HSE06 on r2SCAN geometries gives an O atom (neighbours Ga at 1.84 Å (which has 3 O), Zn at 1.92 Å (4 O), Zn at 1.96 Å (4 O); 2.9 Å from the defect) at an O vacancy (charge +1; the missing O was bonded to 1 Ga and 2 Zn; nearest metals Ga at 1.8 Å, Zn at 1.9 Å, Zn at 2.6 Å, Zn at 2.8 Å and Zn at 2.9 Å) in gallium zinc oxide (amorphous, 1 Ga per 5 Zn) (remark: a learned potential made the glass; this form is never the stable one in HSE06) a l = 0 component of the spin population in the atom's PAW augmentation sphere of 0.006 electrons and a p-projected spin density integrated over the atomic PAW sphere of 0.059 electrons.